Relaxed structures from a DFT study of C on B's site next to Si on B's site in BN (F-43m)

They can include metastable forms and reference structures, such as a clean host or a free molecule. Learned potentials proposed many of the starting structures, and made any amorphous part.

A periodic cell (B126CN128Si, charge +2), relaxed in DD-r2SCAN (22.4% exact exchange):
256
Lattice="-7.1836 7.1836 7.1836 7.1836 -7.1836 7.1836 7.1836 7.1836 -7.1836" pbc="T T T"
N 6.284 6.286 -4.493
B 5.37 5.387 -3.634
B 5.357 8.997 -3.604
N 6.217 4.421 -2.763
N 2.701 4.501 -2.69
N 4.513 6.326 -2.66
N 6.244 8.057 -2.66
N 4.483 9.882 -2.698
B 5.346 3.546 -1.792
B 9.02 3.55 -1.805
B 1.791 3.592 -1.79
B 3.573 5.383 -1.774
Si 7.195 5.376 -1.809
C 5.349 7.221 -1.797
B 3.573 8.997 -1.821
N 2.688 2.691 -0.895
N 6.281 2.689 -0.897
N 9.889 2.681 -0.899
N 0.895 4.489 -0.896
N 4.48 4.487 -0.894
N 2.689 6.284 -0.895
N 6.184 6.386 -0.882
N 4.505 8.065 -0.935
N 2.699 9.871 -0.904
N 8.144 4.427 -0.828
B 7.182 -0.002 0.001
B 1.788 1.793 0.001
B 5.378 1.784 0.006
B 8.979 1.787 0
B 3.574 3.578 0.012
B 7.176 3.551 0.037
B 1.783 5.38 0.007
B 5.326 5.377 0.04
B 3.573 7.165 0.008
B 1.795 8.976 -0.008
B 1.798 12.568 -0.006
N 8.082 -0.896 0.901
N 11.672 -0.895 0.897
N 2.689 0.897 0.899
N 6.283 0.896 0.899
N 9.876 0.898 0.898
N 13.465 0.898 0.897
N 0.891 2.694 0.899
N 4.483 2.691 0.901
N 8.077 2.682 0.91
N -0.901 4.488 0.901
N 2.686 4.486 0.903
N 6.279 4.499 0.89
N 0.896 6.282 0.898
N 4.473 6.284 0.909
N 8.071 6.291 0.89
N 2.701 8.078 0.887
N 0.902 9.872 0.891
N 4.492 9.869 0.887
N -0.897 11.673 0.896
N 0.897 13.467 0.896
B 7.185 -1.793 1.799
B 1.797 -0.002 1.785
B 5.387 -0.003 1.796
B 8.975 0.004 1.796
B 12.563 0.007 1.78
B -0.008 1.803 1.787
B 3.586 1.792 1.8
B 7.178 1.787 1.804
B 10.766 1.804 1.787
B 1.787 3.588 1.801
B 5.374 3.586 1.804
B 8.977 3.593 1.803
B -0.005 5.385 1.799
B 3.574 5.38 1.812
B 7.178 5.392 1.804
B -1.794 7.183 1.796
B 1.794 7.176 1.795
B 5.384 7.186 1.811
B 0.003 8.966 1.782
B 3.596 8.974 1.792
B 1.806 10.765 1.781
B 0.005 12.565 1.778
N 8.085 -2.689 2.698
N 11.661 -2.683 2.69
N 2.708 -0.9 2.678
N 6.285 -0.898 2.695
N 9.883 -0.892 2.702
N 0.886 0.909 2.69
N 4.49 0.898 2.694
N 8.078 0.897 2.697
N 11.667 0.903 2.692
N -0.905 2.687 2.702
N 2.688 2.692 2.697
N 6.281 2.696 2.693
N 9.873 2.697 2.692
N -2.694 4.492 2.697
N 0.892 4.485 2.698
N 4.484 4.488 2.696
N 8.076 4.494 2.69
N -0.899 6.285 2.695
N 2.688 6.282 2.697
N 6.283 6.288 2.693
N -2.695 8.081 2.694
N 0.901 8.077 2.688
N 4.49 8.08 2.693
N -0.897 9.862 2.678
N 2.699 9.872 2.687
N 0.902 11.668 2.686
B 1.841 -1.805 3.546
B -0.001 0.017 3.549
B 0.008 10.729 3.546
B 7.185 -3.587 3.596
B 10.767 -3.593 3.593
B 5.391 -1.797 3.59
B 8.976 -1.79 3.595
B 3.604 0.002 3.588
B 7.179 0 3.594
B 10.757 0.029 3.579
B 1.796 1.803 3.593
B 5.386 1.797 3.594
B 8.967 1.803 3.587
B -0.007 3.594 3.595
B 3.588 3.591 3.597
B 7.178 3.595 3.592
B -1.797 5.391 3.594
B 1.79 5.385 3.596
B 5.384 5.387 3.596
B -3.594 7.184 3.594
B 0 7.179 3.59
B 3.591 7.179 3.594
B -1.799 8.967 3.588
B 1.804 8.967 3.583
N 0.966 -0.831 4.421
N 8.083 -4.486 4.492
N 2.699 -2.697 4.485
N 6.286 -2.693 4.491
N 4.49 -0.898 4.489
N 8.08 -0.897 4.492
N 2.707 0.913 4.49
N 6.284 0.899 4.49
N 9.872 0.903 4.486
N 0.886 2.686 4.494
N 4.491 2.698 4.491
N 8.078 2.696 4.487
N -0.9 4.49 4.492
N 2.689 4.487 4.492
N 6.284 4.491 4.489
N -2.696 6.286 4.49
N 0.896 6.285 4.491
N 4.488 6.284 4.489
N 8.079 6.286 4.489
N -0.899 8.08 4.489
N 2.695 8.078 4.487
N -2.71 9.863 4.49
N 0.9 9.872 4.485
B 7.183 -5.387 5.389
B 5.39 -3.593 5.386
B 3.604 -1.796 5.386
B 7.18 -1.796 5.389
B 1.841 0.041 5.391
B 5.39 0.001 5.389
B 8.967 0.001 5.386
B 0.004 1.814 5.41
B 3.603 1.808 5.391
B 7.18 1.797 5.386
B -1.798 3.603 5.386
B 1.795 3.596 5.394
B 5.389 3.595 5.388
B 8.976 3.594 5.382
B -3.594 5.39 5.386
B -0.001 5.39 5.389
B 3.59 5.387 5.389
B 7.183 5.387 5.386
B -1.798 7.18 5.389
B 1.796 7.18 5.386
B 5.389 7.181 5.387
B -3.605 8.967 5.391
B -0.001 8.967 5.386
B 3.601 8.969 5.384
N 8.078 -6.287 6.286
N 6.284 -4.49 6.285
N 4.489 -2.694 6.285
N 2.697 -0.894 6.286
N 6.285 -0.899 6.286
N 0.899 0.907 6.289
N 4.492 0.901 6.287
N 8.081 0.897 6.283
N -0.897 2.697 6.288
N 2.695 2.699 6.289
N 6.286 2.695 6.285
N -2.694 4.489 6.283
N 0.897 4.492 6.287
N 4.49 4.492 6.286
N 8.083 4.488 6.283
N -4.492 6.284 6.285
N -0.898 6.286 6.286
N 2.693 6.287 6.285
N 6.286 6.284 6.285
N -2.698 8.079 6.287
N 0.897 8.081 6.285
N 4.492 8.078 6.284
B 5.386 -5.387 7.179
B 3.6 -3.592 7.184
B 7.178 -3.592 7.184
B 1.835 -1.789 7.221
B 5.388 -1.795 7.185
B 3.603 0.008 7.19
B 7.181 -0.004 7.182
B 0.01 0.06 7.223
B -1.778 1.814 7.192
B 1.808 1.813 7.196
B 5.391 1.797 7.183
B -3.589 3.592 7.176
B 0.006 3.603 7.191
B 3.594 3.598 7.185
B 7.186 3.589 7.177
B -1.794 5.389 7.182
B 1.795 5.392 7.184
B 5.387 5.389 7.178
B -3.594 7.179 7.183
B 3.59 7.184 7.179
B 7.181 7.183 7.178
N 4.488 -4.489 8.081
N 2.705 -2.691 8.094
N 4.491 -0.896 8.083
N -0.898 0.914 8.093
N 2.695 0.903 8.084
N 6.287 0.894 8.077
N 0.901 2.701 8.086
N 4.49 2.698 8.083
N -4.486 4.484 8.075
N -0.896 4.491 8.082
N 2.693 4.496 8.083
N -2.691 6.284 8.077
B 5.382 -3.589 8.98
B 3.599 -1.791 8.988
B 1.801 0.012 8.988
B 0.007 1.812 8.996
B 3.595 1.801 8.984
B -1.789 3.593 8.979
B 1.798 3.6 8.984
B 5.389 3.59 8.969
B -3.58 5.384 8.966
B 3.584 5.394 8.971
N 2.691 -0.895 9.876
N 0.898 0.902 9.88
N -0.895 2.698 9.881
N 2.694 2.699 9.881
N -2.691 4.486 9.872
B 3.584 -3.581 10.77
B 1.792 -1.791 10.776
B 0 0.003 10.78
B -1.792 1.796 10.778
B 1.796 1.799 10.781
B -3.58 3.583 10.766
N 2.69 -2.691 11.67
N -0.897 0.898 11.673
N 2.689 0.895 11.675
N -2.691 2.691 11.671
B 1.792 -0.002 12.572

A periodic cell (B126CN128Si), relaxed in DD-r2SCAN (22.4% exact exchange):
256
Lattice="-7.1836 7.1836 7.1836 7.1836 -7.1836 7.1836 7.1836 7.1836 -7.1836" pbc="T T T"
B 7.208 5.339 -5.312
B 5.338 7.209 -5.312
N 4.485 4.487 -4.482
N 6.273 6.274 -4.452
N 8.099 4.467 -4.447
N 4.466 8.1 -4.447
B 3.588 3.59 -3.586
B 7.187 3.575 -3.566
B 5.381 5.382 -3.568
B 3.573 7.188 -3.566
B 7.18 7.182 -3.577
N 4.496 2.695 -2.694
N 8.084 2.684 -2.682
N 2.694 4.497 -2.694
N 6.286 4.484 -2.682
N 4.483 6.287 -2.682
N 2.683 8.085 -2.682
B 3.593 1.803 -1.802
B 7.18 1.79 -1.789
B 10.775 1.801 -1.801
B 1.802 3.594 -1.802
B 5.387 3.59 -1.79
B 8.982 3.591 -1.79
B 3.589 5.388 -1.79
B 7.184 5.387 -1.789
B 1.789 7.181 -1.789
B 5.386 7.185 -1.789
B 3.59 8.983 -1.79
N 4.487 0.897 -0.898
N 8.078 0.897 -0.895
N 2.719 2.72 -0.904
N 6.284 2.691 -0.895
N 9.878 2.693 -0.897
N 4.495 4.496 -0.896
N 8.082 4.489 -0.895
N 2.69 6.285 -0.895
N 6.286 6.288 -0.896
N 0.896 8.079 -0.895
N 4.488 8.083 -0.895
N 2.692 9.879 -0.897
B 1.785 1.787 -0.052
B 3.582 0.002 -0.002
B 7.178 0 0.001
B 10.726 0.034 0.008
B 5.382 1.794 0
B 8.966 1.807 0.002
B 0.001 3.583 -0.002
B 3.595 3.596 -0.007
B 7.179 3.593 0.001
B 1.793 5.383 0
B 5.388 5.389 0
B -0.001 7.179 0.001
B 3.592 7.18 0.001
B 1.806 8.968 0.002
B 0.032 10.727 0.008
N 4.486 -0.897 0.898
N 8.077 -0.894 0.899
N 2.686 0.897 0.89
N 6.282 0.897 0.899
N 9.853 0.921 0.903
N 13.438 0.851 0.92
N 0.896 2.687 0.89
N 4.488 2.694 0.897
N 8.074 2.699 0.898
N 11.68 2.682 0.9
N -0.899 4.487 0.898
N 2.693 4.489 0.897
N 6.284 4.491 0.897
N 0.896 6.283 0.899
N 4.489 6.285 0.897
N -0.895 8.078 0.899
N 2.698 8.076 0.898
N 0.919 9.854 0.903
N 2.68 11.682 0.9
N 0.85 13.439 0.92
N 11.543 -0.821 0.995
N -0.823 11.545 0.995
B 3.586 -1.792 1.794
B 7.179 -1.793 1.795
B 10.719 -1.796 1.838
B 1.783 0.017 1.78
B 5.383 -0.001 1.795
B 8.963 0.006 1.804
B 0.015 1.784 1.78
B 3.584 1.793 1.787
B 7.177 1.797 1.796
B 10.766 1.806 1.806
B -1.793 3.588 1.794
B 1.792 3.585 1.787
B 5.384 3.59 1.792
B 8.977 3.595 1.795
B -0.002 5.384 1.795
B 3.589 5.386 1.792
B 7.184 5.389 1.792
B -1.794 7.181 1.795
B 1.796 7.178 1.796
B 5.388 7.185 1.792
B 0.005 8.964 1.804
B 3.594 8.978 1.795
B -1.797 10.72 1.838
B 1.805 10.768 1.806
N 4.485 -2.691 2.693
N 8.077 -2.685 2.689
N 2.68 -0.898 2.686
N 6.282 -0.897 2.695
N 9.848 -0.893 2.722
N 0.893 0.894 2.691
N 4.485 0.897 2.691
N 8.073 0.902 2.698
N -0.899 2.681 2.686
N 2.691 2.692 2.692
N 6.283 2.694 2.692
N 9.873 2.699 2.697
N -2.692 4.486 2.693
N 0.896 4.486 2.691
N 4.489 4.49 2.692
N 8.084 4.491 2.688
N -0.898 6.283 2.694
N 2.693 6.284 2.692
N 6.287 6.288 2.686
N -2.686 8.078 2.689
N 0.9 8.075 2.698
N 4.49 8.085 2.688
N -0.895 9.849 2.722
N 2.698 9.874 2.697
B 3.595 -3.591 3.594
B 7.188 -3.584 3.585
B 1.804 -1.799 3.607
B 5.385 -1.797 3.593
B 8.964 -1.794 3.605
B 3.586 0 3.587
B 7.177 -0.001 3.595
B -1.8 1.805 3.607
B 1.795 1.796 3.59
B 5.385 1.793 3.587
B 8.975 1.798 3.595
B -3.592 3.597 3.594
B -0.001 3.588 3.587
B 3.59 3.591 3.586
B 7.186 3.592 3.584
B -1.798 5.386 3.593
B 1.792 5.386 3.587
B 5.39 5.392 3.581
B -3.585 7.189 3.585
B -0.002 7.178 3.595
B 3.591 7.187 3.584
B -1.795 8.965 3.605
B 1.797 8.976 3.595
N 4.491 -4.488 4.487
N 8.089 -4.46 4.46
N 2.7 -2.694 4.498
N 6.283 -2.693 4.489
N 0.9 -0.898 4.497
N 4.486 -0.898 4.488
N 8.071 -0.898 4.498
N -0.899 0.901 4.497
N 2.692 0.898 4.489
N 6.282 0.897 4.49
N -2.695 2.701 4.498
N 0.897 2.693 4.489
N 4.491 2.691 4.485
N 8.079 2.695 4.49
N -0.899 4.487 4.488
N 2.69 4.492 4.485
N 6.292 4.496 4.481
N -2.694 6.284 4.489
N 0.896 6.283 4.49
N 4.495 6.293 4.481
N -4.461 8.09 4.46
N -0.899 8.073 4.498
N 2.694 8.08 4.49
B 7.239 5.408 5.325
B 5.407 7.24 5.325
B 7.235 -5.389 5.388
B 5.395 -3.597 5.389
B 3.596 -1.798 5.392
B 7.179 -1.8 5.392
B 1.797 0 5.391
B 5.385 -0.002 5.387
B -0.001 1.798 5.391
B 3.591 1.794 5.387
B 7.184 1.791 5.385
B -1.799 3.597 5.392
B 1.793 3.592 5.387
B 5.393 3.583 5.375
B 8.983 3.593 5.382
B -3.599 5.396 5.389
B -0.004 5.387 5.387
B 3.582 5.394 5.375
B -1.801 7.18 5.392
B 1.789 7.186 5.385
N 6.365 6.366 6.128
N 6.292 -4.496 6.285
N 4.493 -2.697 6.288
N 8.08 -2.695 6.286
N 2.696 -0.898 6.287
N 6.283 -0.899 6.287
N 0.897 0.898 6.287
N 4.489 0.897 6.285
N -0.9 2.697 6.287
N 2.688 2.689 6.287
N 6.289 2.688 6.286
N -2.698 4.494 6.288
N 0.896 4.491 6.285
N 4.462 4.463 6.267
N 8.079 4.494 6.281
N -4.497 6.293 6.285
N -0.9 6.284 6.287
N 2.687 6.291 6.286
N 4.493 8.08 6.281
B 5.398 -5.397 7.168
B 3.597 -3.596 7.183
B 1.798 -1.797 7.184
B 5.389 -1.799 7.185
B 0 0.001 7.184
B 3.593 -0.002 7.184
B -1.798 1.799 7.184
B 1.792 1.793 7.184
B 5.388 1.788 7.185
B -3.597 3.598 7.183
B -0.003 3.594 7.184
B 3.576 3.577 7.189
B -5.398 5.399 7.168
B -1.8 5.39 7.185
B 1.787 5.389 7.185
Si 5.486 5.487 7.278
C 6.79 6.791 7.516
N 2.697 -2.698 8.08
N 0.899 -0.898 8.079
N 4.493 -0.9 8.079
N -0.899 0.9 8.079
N 2.695 0.897 8.079
N -2.699 2.699 8.08
N 0.896 2.696 8.079
N 4.489 2.684 8.086
N -0.901 4.494 8.079
N 2.683 4.49 8.086
B 3.596 -1.797 8.976
B 1.799 0.001 8.975
B 0 1.8 8.975
B 3.59 1.79 8.981
B -1.798 3.598 8.976
B 1.789 3.591 8.981
N 2.704 -0.898 9.865
N 0.903 0.905 9.866
N -0.899 2.706 9.865
N 2.697 2.698 9.87
B 1.81 -1.786 10.76
B 0.011 0.012 10.759
B -1.787 1.811 10.76
B 1.804 1.805 10.77
N 0.929 -0.888 11.636
N -0.889 0.93 11.636
N 2.695 -2.691 11.671
B 1.793 0.053 12.572
N 0.987 0.989 13.374

A periodic cell (B126CN128Si, charge +2), relaxed in r2SCAN:
256
Lattice="-7.2192 7.2192 7.2192 7.2192 -7.2192 7.2192 7.2192 7.2192 -7.2192" pbc="T T T"
N 6.316 6.317 -4.516
B 5.397 5.413 -3.653
B 5.383 9.042 -3.623
N 6.248 4.443 -2.776
N 2.714 4.523 -2.703
N 4.533 6.356 -2.675
N 6.277 8.099 -2.675
N 4.505 9.931 -2.711
B 1.8 3.609 -1.798
B 5.372 3.563 -1.801
B 9.065 3.567 -1.814
B 3.59 5.409 -1.782
Si 7.23 5.402 -1.818
C 5.375 7.258 -1.806
B 3.591 9.042 -1.83
N 4.508 0.899 -0.901
N 2.701 2.704 -0.899
N 6.312 2.703 -0.902
N 9.938 2.694 -0.904
N 0.899 4.511 -0.9
N 4.502 4.509 -0.899
N 2.703 6.315 -0.899
N 6.217 6.416 -0.884
N 4.526 8.106 -0.938
N 2.712 9.92 -0.909
N 8.184 4.449 -0.832
B 7.217 -0.002 0.001
B 1.797 1.801 0.001
B 5.405 1.793 0.007
B 9.023 1.795 0
B 3.591 3.595 0.013
B 7.211 3.569 0.037
B 1.792 5.407 0.007
B 5.353 5.402 0.041
B 3.59 7.199 0.009
B 1.804 9.02 -0.008
B 1.807 12.63 -0.007
N 8.122 -0.9 0.905
N 11.73 -0.899 0.901
N 2.702 0.901 0.904
N 6.313 0.9 0.904
N 9.924 0.903 0.902
N 13.532 0.903 0.901
N 0.895 2.707 0.904
N 4.505 2.704 0.905
N 8.117 2.695 0.915
N -0.906 4.51 0.905
N 2.699 4.507 0.907
N 6.31 4.521 0.895
N 0.9 6.313 0.903
N 4.495 6.315 0.914
N 8.112 6.323 0.895
N 2.714 8.118 0.891
N 0.907 9.921 0.895
N 4.515 9.918 0.891
N -0.901 11.73 0.9
N 0.902 13.534 0.9
B 7.22 -1.801 1.808
B 1.806 -0.002 1.794
B 5.414 -0.003 1.805
B 9.019 0.004 1.805
B 12.625 0.007 1.789
B -0.008 1.812 1.796
B 3.604 1.8 1.809
B 7.213 1.796 1.813
B 10.819 1.813 1.796
B 1.795 3.606 1.81
B 5.401 3.603 1.814
B 9.021 3.611 1.811
B -0.005 5.412 1.808
B 3.592 5.406 1.821
B 7.213 5.419 1.813
B -1.803 7.218 1.805
B 1.802 7.211 1.804
B 5.411 7.222 1.82
B 0.003 9.01 1.791
B 3.614 9.018 1.801
B 1.815 10.818 1.79
B 0.005 12.627 1.787
N 8.125 -2.702 2.711
N 11.719 -2.696 2.703
N 2.722 -0.905 2.691
N 6.316 -0.903 2.708
N 9.932 -0.896 2.715
N 0.89 0.914 2.703
N 4.512 0.902 2.707
N 8.118 0.902 2.71
N 11.725 0.908 2.705
N -0.91 2.701 2.715
N 2.701 2.705 2.711
N 6.312 2.709 2.706
N 9.921 2.711 2.705
N -2.707 4.515 2.71
N 0.896 4.508 2.711
N 4.506 4.51 2.71
N 8.116 4.516 2.703
N -0.903 6.316 2.708
N 2.702 6.313 2.71
N 6.314 6.319 2.706
N -2.708 8.121 2.707
N 0.906 8.117 2.702
N 4.512 8.12 2.706
N -0.901 9.911 2.691
N 2.712 9.92 2.7
N 0.907 11.726 2.699
B 7.221 -3.604 3.614
B 10.82 -3.611 3.611
B 1.851 -1.815 3.564
B 5.418 -1.806 3.608
B 9.02 -1.799 3.613
B 0 0.016 3.566
B 3.621 0.002 3.606
B 7.215 0 3.611
B 10.81 0.03 3.596
B 1.805 1.812 3.611
B 5.412 1.806 3.612
B 9.011 1.812 3.604
B -0.007 3.612 3.613
B 3.605 3.608 3.615
B 7.213 3.612 3.61
B -1.806 5.417 3.611
B 1.799 5.411 3.614
B 5.411 5.413 3.614
B -3.612 7.22 3.612
B 0 7.214 3.608
B 3.608 7.214 3.612
B -1.808 9.011 3.606
B 1.813 9.011 3.6
B 0.009 10.782 3.564
N 0.971 -0.835 4.443
N 8.123 -4.508 4.514
N 2.712 -2.711 4.507
N 6.317 -2.706 4.513
N 4.513 -0.903 4.511
N 8.12 -0.901 4.514
N 2.72 0.917 4.513
N 6.315 0.903 4.512
N 9.921 0.908 4.508
N 0.89 2.699 4.516
N 4.513 2.711 4.514
N 8.118 2.71 4.509
N -0.905 4.512 4.514
N 2.702 4.509 4.515
N 6.315 4.514 4.511
N -2.709 6.317 4.512
N 0.9 6.316 4.513
N 4.511 6.315 4.511
N 8.119 6.317 4.511
N -0.903 8.12 4.511
N 2.709 8.118 4.509
N -2.723 9.912 4.513
N 0.905 9.92 4.507
B 7.218 -5.414 5.416
B 5.417 -3.61 5.413
B 3.622 -1.805 5.413
B 7.216 -1.805 5.416
B 1.85 0.041 5.418
B 5.416 0.001 5.415
B 9.012 0.001 5.413
B 0.004 1.824 5.437
B 3.621 1.817 5.418
B 7.216 1.806 5.412
B -1.807 3.621 5.413
B 1.804 3.614 5.421
B 5.415 3.612 5.415
B 9.02 3.612 5.408
B -3.612 5.417 5.412
B -0.001 5.417 5.416
B 3.608 5.414 5.416
B 7.218 5.414 5.412
B -1.807 7.216 5.415
B 1.804 7.216 5.413
B 5.415 7.217 5.413
B -3.623 9.011 5.418
B -0.001 9.011 5.413
B 3.619 9.013 5.411
N 8.118 -6.318 6.318
N 6.315 -4.512 6.316
N 4.512 -2.707 6.316
N 2.711 -0.899 6.318
N 6.316 -0.903 6.317
N 0.904 0.912 6.321
N 4.514 0.906 6.318
N 8.121 0.901 6.314
N -0.901 2.711 6.32
N 2.709 2.712 6.32
N 6.317 2.708 6.316
N -2.707 4.511 6.314
N 0.902 4.514 6.319
N 4.512 4.514 6.318
N 8.123 4.51 6.314
N -4.514 6.315 6.316
N -0.902 6.317 6.317
N 2.706 6.318 6.316
N 6.317 6.316 6.316
N 0.901 8.121 6.316
N 4.514 8.119 6.315
B 5.413 -5.414 7.214
B 3.618 -3.61 7.219
B 7.214 -3.61 7.22
B 5.415 -1.804 7.22
B 3.621 0.009 7.226
B 7.216 -0.004 7.217
B -1.786 1.824 7.228
B 1.818 1.822 7.232
B 5.418 1.806 7.218
B -3.607 3.61 7.211
B 0.006 3.622 7.226
B 3.612 3.616 7.221
B 7.222 3.606 7.212
B -1.802 5.416 7.217
B 1.804 5.419 7.22
B 5.414 5.416 7.214
B -3.612 7.215 7.218
B 3.608 7.22 7.214
B 7.217 7.218 7.214
B 1.844 -1.798 7.256
B 0.011 0.061 7.26
N 4.51 -4.511 8.121
N 2.718 -2.704 8.134
N 4.513 -0.9 8.123
N -0.902 0.919 8.133
N 2.709 0.908 8.124
N 6.318 0.898 8.117
N 0.906 2.714 8.127
N 4.512 2.711 8.123
N -4.508 4.506 8.114
N -0.9 4.513 8.122
N 2.706 4.518 8.123
N -2.704 6.315 8.117
B 5.409 -3.606 9.024
B 3.617 -1.8 9.032
B 1.81 0.013 9.033
B 0.007 1.822 9.04
B 3.613 1.81 9.028
B -1.798 3.611 9.023
B 1.807 3.618 9.029
B 5.416 3.607 9.013
B -3.597 5.41 9.01
B 3.602 5.421 9.015
N 2.704 -0.899 9.925
N 0.903 0.907 9.929
N -0.899 2.712 9.929
N 2.708 2.712 9.93
N -2.704 4.508 9.921
B 3.601 -3.598 10.823
B 1.801 -1.8 10.829
B 0 0.003 10.833
B -1.801 1.805 10.831
B 1.805 1.808 10.834
B -3.597 3.6 10.819
N 2.704 -2.705 11.728
N -0.902 0.903 11.731
N 2.702 0.9 11.733
N -2.705 2.705 11.729
B 1.801 -0.002 12.634
